Calculated properties

r2SCAN ΔSCF on r2SCAN+rVV10 geometries predicts that an O atom (in ClMoO2; bonded to Mo, and to In of the surface; one of 2 alike) of reacted MoO2Cl2 (split into ClMoO2 (on In and O) and Cl (on In)) on clean (111) facet of bixbyite-structured In₂O₃ (coverage 0.56 per nm²) (remark: not checked against measurements; other products may be lower) has an O 1s binding energy minus that of O bonded to Mo in gaseous MoO₂Cl₂ of -1.92 eV, an O 1s XPS shift due to initial-state effects, relative to Mo-bound O in MoO₂Cl₂ vapor of -0.55 eV and a screening contribution to the O 1s binding energy shift with respect to O bound to Mo in gaseous MoO₂Cl₂ of -1.37 eV. ωB97X-V gives the transition state of the gas-phase reaction MoOF4 + Si(NH2)4 → Mo(OSi(NH2)3)(NH2)F4 (singlet path; second reactant: a molecular model of an amino group; surface modeled: silicon nitride) a breaking silicon–nitrogen bond distance of 2.26 Å, a Mayer bond order for the Si-N bond being cleaved of 0.39, a bond-forming Mo···N distance of 2.09 Å, a Mo–N Mayer bond order (forming bond) of 0.85, a bond-forming Si···O distance of 1.82 Å and a Si–O Mayer bond order (forming bond) of 0.63. rev-vdW-DF2 predicts that a 5-layer stack of WSe2 in AbA BcB CbC BcB CaC stacking (sites lettered from the bottom, anions in capitals) (remark: not checked against measurements) has a valence band edge referenced to the upper vacuum level of -5.144 eV and a conduction band minimum relative to the top vacuum level of -4.105 eV. RPBE//r2SCAN+rVV10 predicts that the reaction O-H* + GaEt3 → O-GaEt2* + C2H6 (first ligand exchange) on hydroxylated rutile SnO₂(110) with 4.7 terminal OH and 4.7 bridging OH per nm² (1.29 nm² cell) (remark: not checked against measurements; other bonds change too; sensitive to the slab's thickness) has an overall reaction energy, from separated reactants to separated products of -1.11 eV, a ΔE_rxn from the separated reactants to the adsorbed products, prior to desorption of -0.97 eV and an energy needed to release the adsorbed product into the gas phase of -0.15 eV. CCSD(T)//ωB97X-D3(BJ) gives the gas-phase ion-pair formation e⁻ + Bi(vinyl) → Bi⁺ + C2H3⁻ + e⁻ (remark: not checked against measurements; an atom's spin-orbit lowering may be too small) a reaction threshold energy from thermochemistry at 0 K of 8.66 eV. r2SCAN on r2SCAN+rVV10 geometries predicts that one H2 molecule in phosphosilicate glass (P/Si molar ratio 0.125, simulated as Si₃₂P₄O₇₄) (at one cell's lowest site, centred 2.97 Å from the nearest atom of the undisturbed glass, closest contact H to O 2.61 Å) (remark: not checked against measurements; the glass is a bond-switching model) has a ΔE_sol (free gas → dissolved state, negative if exothermic) of -0.04 eV. r2SCAN+rVV10//rev-vdW-DF2 gives breakdown of SiF₂CH₃ already adsorbed on ruthenium (0001) into CH₃* and SiF₂* (remark: not checked against measurements) a reaction energy relative to isolated adsorbed species, without coadsorbate interactions of -0.35 eV. ωB97M-V//ωB97X-D3(BJ) gives the gas-phase ion-pair formation e⁻ + CH3C≡CH → CH2C≡CH⁺ + H⁻ + e⁻ (parent molecule: propyne) (remark: not checked against measurements) a reaction threshold energy from thermochemistry at 0 K of 11.70 eV. HISS gives the N dopant at the O site of amorphous In-Ga-O with cation ratio In:Ga = 1:5 (at an O site originally bonded to Ga at 1.80 Å, Ga at 1.85 Å, Ga at 1.95 Å, Fermi level at the conduction band minimum, against ½N2 and ½O2) (remark: a learned potential made the glass; not checked against measurements, and a related check on crystals missed; one site in one model) an E^f (q = +1) of 7.47 eV and an E^f (q = -1) of 3.75 eV. r2SCAN-D4//ωB97X-D3(BJ) predicts that the gas-phase dissociative ionization e⁻ + ScCl2(NEtMe) → ScCl(NEtMe)⁺ + Cl + 2 e⁻ (remark: not checked against measurements) has a reaction threshold energy from thermochemistry at 0 K of 11.02 eV. a mean-field microkinetic model on rev-vdW-DF2 (worse than guessing on published processes) predicts that NbSi₂ thermal ALD with alternating NbCl₅ and Si₂H₆ pulses, NbCl₅ first, on Si-terminated NbSi₂(101̄2) (doses: 10 Pa for 2 s then 100 Pa for 10 s, with 5 s purges) (remark: this model missed its lab check; some by-products' volatility is assumed; whether it grows is reversed if a metal atom can join or leave the film with one halogen; saturation is unsure, as dense layers rebuild the surface; etching; that may be false, as this functional puts deposition too far uphill; the amount may depend on the film's assumed reach) has a net per-cycle Nb growth at 200 °C of -0.75 atoms/nm², a net per-cycle Si growth at 200 °C of -1.5 atoms/nm², a net per-cycle Nb growth at 300 °C of -5.0 atoms/nm², a net per-cycle Si growth at 300 °C of -10 atoms/nm², a net per-cycle Nb growth at 400 °C of -5.0 atoms/nm² and a net per-cycle Si growth at 400 °C of -10 atoms/nm². r2SCAN + T-matrix and Boltzmann transport gives phosphorus at the aluminum position in zinc-blende aluminum arsenide (neutral) (remark: this method missed its lab check) a defect concentration at which κ_latt(300 K) is 10% below its defect-free value of 1.3e+18 per cm³ and a defect concentration at which κ_latt(300 K) is 50% below its defect-free value of 2.3e+19 per cm³. PBE0-D3(BJ)//ωB97X-D3(BJ) gives the gas-phase dissociative ionization e⁻ + i-C3F7CN → (CF3)2CCN + F⁺ + 2 e⁻ (parent molecule: heptafluoroisobutyronitrile) a reaction threshold energy from thermochemistry at 0 K of 21.35 eV. transition-state theory on r2SCAN+rVV10 predicts that the reaction Si-O + HCl → Si-Cl + H-O of one molecule with one Si-O bond in amorphous SiO2 (at one 1.61 Å bond picked as typical, with the attacked Si bonded to 4 O, and the leaving O to 2 Si at an angle of 158° to the bond) (remark: not checked against measurements; a learned potential made the glass; may be several orders of magnitude too high; rough, as the saddle's unstable mode wasn't resolved; no tunnelling or back reaction) has a common logarithm of the rate constant in s⁻¹ at T = 25 °C, given a molecule neighboring the bond of -14.1 and a log10 of the reaction rate per bond in s⁻¹ at 25 °C, in equilibrium with the gas at 1 bar of -22.4. transition-state theory with Eckart tunneling on PBE0-D3(BJ)//ωB97X-D3(BJ) gives the gas-phase protolysis Rh(C2H4)2Cp + HCOOH → Rh(C2H4)2(HCOO) + CpH (remark: the same calculation in ωB97M-V missed its lab check on rates; part of the path wasn't followed, so the barrier may be higher) a log10(k∞/cm³ molecule⁻¹ s⁻¹) at 100 °C of -29.4, a log10(k∞/cm³ molecule⁻¹ s⁻¹) at 200 °C of -26.5, a log10(k∞/cm³ molecule⁻¹ s⁻¹) at 300 °C of -24.5 and a log10(k∞/cm³ molecule⁻¹ s⁻¹) at 400 °C of -23.1. ωB97M-V//r2SCAN+rVV10 predicts that CF₂ on the Si(100)-(2×1):F surface, one F on every dimer atom (coverage 0.85 per nm², reacted: its C on 2 Si, inserted into a surface bond, and in the surface 1 Si-Si bond opened) (remark: not checked against measurements; other products may be lower) has an energy change on reactive adsorption of the gas-phase molecule (negative if exothermic) of -2.49 eV.